Simulation summary

atomic Cl adsorbed on Si-terminated tetragonal MoSi2(112) precovered with 3.2 Cl per nm², periodic surface cell of 1.24 square nanometres
functional: optB88-vdW//rev-vdW-DF2
remark: the same calculation in rev-vdW-DF2 missed its lab check on clean surfaces
adsorption energy ΔE$_{ads}$ (exothermic negative): -3.52 eV
weakening of adsorption relative to the clean surface (positive if weaker): 0.25 eV

Si$_{2}$H$_{6}$* on Si-terminated TaSi$_{2}$(10-12)
functional: optB88-vdW//rev-vdW-DF2
remark: the same calculation in rev-vdW-DF2 missed its lab check; an adsorbate has partly split
adsorption energy ΔE$_{ads}$ (exothermic negative): -1.17 eV
E$_{form}$ using SiH$_{4}$ gas and H$_{2}$ gas as references: -1.04 eV